Relaxed structures from a DFT study of the aqueous cleavage of the Ge-N bond of GeF3-NHGe(OH)3 (a cluster model of the oxidised surface of a nitride of Ge) by F⁻; 3 further explicit waters

They can include metastable forms and fragments. Learned potentials proposed many of the starting structures.

The reactants' complex (4 F, 2 Ge, 10 H, 1 N and 6 O atoms, charge -1, singlet), relaxed in B3LYP-D4 in a continuum of water:
23
pbc="F F F"
O 2.052 0.102 -0.265
Ge 0.927 1.111 -1.182
O 1.773 2.554 -1.786
O 0.253 0.398 -2.637
N -0.439 1.57 0.008
Ge -0.221 1.822 1.76
F -1.665 2.397 2.539
F 1.015 2.94 2.279
F 0.218 0.378 2.633
F -0.624 -1.929 -2.175
O 1.137 -2.413 -0.285
O -2.138 -0.993 -0.25
O -0.783 -2.274 1.779
H 1.743 -0.853 -0.233
H 2.084 3.129 -1.068
H -0.105 -0.54 -2.48
H -1.118 2.234 -0.381
H 0.555 -2.465 0.506
H 0.495 -2.304 -1.038
H -1.626 -1.38 -1.011
H -1.729 -0.115 -0.128
H -1.356 -1.834 1.101
H -0.447 -1.534 2.312

The products' complex (4 F, 2 Ge, 10 H, 1 N and 6 O atoms, charge -1, singlet), relaxed in B3LYP-D4 in a continuum of water:
23
pbc="F F F"
O -1.561 0.657 -1.391
Ge -1.155 -1.044 -1.506
O -2.351 -1.741 -2.603
O -0.941 -1.915 -0.005
N 0.551 -1.168 -2.414
Ge 0.114 1.085 2.32
F 0.511 0.51 4.021
F -1.316 2.092 2.928
F 1.438 -0.043 1.62
F -0.213 1.727 0.561
O 2.437 0.095 -0.834
O 1.318 2.466 2.542
O -1.06 -0.345 2.04
H -1.076 1.092 -0.638
H -2.295 -2.709 -2.662
H -0.984 -1.292 0.803
H 0.511 -0.73 -3.343
H 2.525 1.031 -1.067
H 1.298 -0.678 -1.845
H 1.318 3.008 1.739
H 0.836 -2.147 -2.544
H 2.061 0.091 0.079
H -1.968 -0.045 2.201

An intermediate (4 F, 2 Ge, 10 H, 1 N and 6 O atoms, charge -1, singlet), relaxed in B3LYP-D4 in a continuum of water:
23
pbc="F F F"
O 2.063 -0.166 -1.344
Ge 1.787 0.876 0.051
O 1.268 2.515 -0.289
O 3.338 1.145 0.872
N 0.6 0.009 1.269
Ge -1.438 -0.208 1.072
F -1.596 1.556 1.507
F -3.252 -0.402 1.014
F -1.432 -0.643 2.856
F -0.982 2.604 -1.499
O -0.072 -1.7 -1.906
O -1.455 0.389 -0.784
O -1.122 -1.953 0.525
H 1.296 -0.751 -1.584
H -1.26 1.418 -1.101
H 3.813 0.318 1.052
H 0.716 0.482 2.173
H -0.191 -2.381 -2.583
H -0.429 -2.056 -1.049
H -1.048 -0.242 -1.42
H 0.96 -0.943 1.417
H 0.39 2.579 -0.778
H -1.955 -2.449 0.529

An intermediate (4 F, 2 Ge, 10 H, 1 N and 6 O atoms, charge -1, singlet), relaxed in B3LYP-D4 in a continuum of water:
23
pbc="F F F"
O -1.059 2.301 2.015
Ge -1.159 0.994 0.826
O -1.075 1.529 -0.858
O -2.701 0.208 1.149
N 0.288 -0.218 1.111
Ge 2.116 0.398 0.436
F 3.72 1.004 -0.168
F 1.53 2.132 0.76
F 2.622 -1.354 0.253
F 2.721 0.351 2.164
O -2.715 -1.809 -0.645
O 1.349 0.426 -1.272
O -0.275 -1.692 -1.905
H -0.179 2.716 1.952
H 1.988 0.711 -1.943
H -2.813 -0.548 0.508
H 0.062 -1.115 0.663
H -1.831 -1.747 -1.088
H -3.36 -1.679 -1.357
H -0.191 1.262 -1.223
H 0.367 -0.413 2.115
H 0.357 -0.954 -1.719
H 0.238 -2.503 -1.774

An intermediate (4 F, 2 Ge, 10 H, 1 N and 6 O atoms, charge -1, singlet), relaxed in B3LYP-D4 in a continuum of water:
23
pbc="F F F"
O 1.591 2.503 -1.597
Ge 0.894 1.048 -0.846
O -0.563 0.536 -1.744
O 2.099 -0.259 -0.921
N 0.491 1.602 0.845
Ge 0.147 0.648 2.35
F -1.444 0.767 3.142
F 0.76 1.949 3.472
F 1.306 -0.493 3.071
F 0.816 -2.337 0.073
O -0.463 -2.118 -2.225
O -0.598 -0.912 1.454
O -2.607 -0.173 -0.073
H 1.767 2.385 -2.544
H -0.494 -0.415 -2.038
H 1.717 -1.099 -0.549
H 0.892 2.516 1.061
H 0.028 -2.315 -1.385
H 0.127 -2.405 -2.939
H 0.024 -1.541 0.883
H -1.417 -0.688 0.91
H -3.082 0.57 0.331
H -1.991 0.233 -0.73

An intermediate (4 F, 2 Ge, 10 H, 1 N and 6 O atoms, charge -1, singlet), relaxed in B3LYP-D4 in a continuum of water:
23
pbc="F F F"
O -0.468 -2.555 -2.529
Ge 0.219 -1.238 -1.539
O -0.637 0.303 -1.883
O 1.897 -1.061 -2.088
N 0.076 -1.66 0.216
Ge -1.179 -1.227 1.463
F -2.168 -0.218 0.245
F -2.616 -2.271 1.661
F -0.318 -2.222 2.763
F 3.002 1.107 -0.825
O 0.938 2.282 -0.836
O -1.158 0.226 2.533
O -0.038 2.551 1.634
H -0.369 -2.395 -3.481
H -1.397 0.353 -1.263
H 2.359 -0.32 -1.634
H 2.089 1.657 -0.8
H 0.573 2.389 0.089
H 0.323 1.647 -1.283
H 0.798 -2.291 0.564
H -0.723 0.004 3.373
H -0.736 3.222 1.674
H -0.466 1.715 1.945

An intermediate (4 F, 2 Ge, 10 H, 1 N and 6 O atoms, charge -1, singlet), relaxed in B3LYP-D4 in a continuum of water:
23
pbc="F F F"
O 1.497 -0.698 -1.603
Ge 1.698 0.284 -0.158
O 1.598 2.018 -0.435
O 3.321 0.099 0.528
N 0.409 -0.297 1.136
Ge -1.447 0.531 1.251
F -3.034 1.324 1.622
F -1.823 -0.743 2.437
F -0.636 1.998 1.856
F -0.876 -1.612 -1.739
O -0.702 2.493 -1.785
O -1.851 0.349 -0.463
O -0.267 -3.024 0.385
H 0.562 -1.066 -1.708
H -1.216 1.758 -1.375
H 3.55 -0.829 0.701
H 0.832 -0.191 2.067
H -1.169 3.302 -1.525
H 0.771 2.267 -0.932
H -1.451 -0.446 -0.95
H 0.271 -1.323 0.997
H -0.529 -2.606 -0.477
H 0.49 -3.588 0.171

An intermediate (4 F, 2 Ge, 10 H, 1 N and 6 O atoms, charge -1, singlet), relaxed in B3LYP-D4 in a continuum of water:
23
pbc="F F F"
O 0.517 -0.295 1.81
Ge -1.052 -0.161 0.931
O -1.921 1.217 1.61
O -2.065 -1.567 1.318
N -0.743 0.066 -0.856
Ge 0.718 -0.411 -1.81
F 2.32 0.332 -1.535
F 1.193 -1.7 -0.542
F 0.751 -1.715 -3.016
F 0.404 0.785 -3.15
O -0.661 -3.64 0.139
O 1.92 1.967 0.882
O -0.455 3.373 0.791
H 1.072 -0.966 1.372
H -1.462 2.059 1.345
H -1.674 -2.381 0.913
H -1.303 0.8 -1.291
H 0.054 -3.061 -0.197
H -1.066 -4.021 -0.654
H 2.195 1.626 0.013
H 1.509 1.185 1.313
H 0.43 2.932 0.746
H -0.68 3.575 -0.13

An intermediate (4 F, 2 Ge, 10 H, 1 N and 6 O atoms, charge -1, singlet), relaxed in B3LYP-D4 in a continuum of water:
23
pbc="F F F"
O -2.821 0.813 1.6
Ge -1.943 0.263 0.151
O -1.129 1.647 -0.673
O -3.302 -0.318 -0.847
N -0.546 -0.842 0.511
Ge 0.484 -1.538 -0.954
F -0.075 -3.26 -0.702
F 1.5 -2.069 -2.374
F 1.959 -1.76 0.106
F -0.884 -1.179 -2.163
O 2.834 1.385 0.293
O 1.118 0.341 -1.398
O 1.156 0.563 2.248
H -2.219 1.141 2.287
H -1.714 2.152 -1.26
H -2.929 -0.789 -1.614
H 2.309 1.134 1.1
H 3.68 0.921 0.38
H 1.845 0.687 -0.788
H -0.842 -1.611 1.117
H 0.617 1.276 2.623
H 0.539 0.068 1.638
H 0.362 0.976 -1.282

A reactant or product on its own (3 F, 2 Ge, 4 H, 1 N and 3 O atoms, singlet), relaxed in B3LYP-D4 in a continuum of water:
13
pbc="F F F"
O 1.039 1.197 2.059
Ge 0.008 0.064 1.167
O 0.82 -1.444 0.696
O -1.32 -0.127 2.325
N -0.553 0.661 -0.472
Ge -0.127 0.01 -2.067
F 1.577 -0.07 -2.419
F -0.81 0.944 -3.364
F -0.643 -1.625 -2.378
H 1.825 1.457 1.552
H 1.351 -1.845 1.404
H -2.018 -0.716 1.994
H -1.149 1.492 -0.496
